{"compound": "Ti₃GeO₈", "space_group": "C222", "method": "hybrid DFT (HSE06)", "remark": "doubtful: it includes the strain energy of another functional's geometry", "energy of mixing ΔE_mix (reference states: TiO₂ and GeO₂, both in space group I41/amd) [meV atom⁻¹]": 10.15}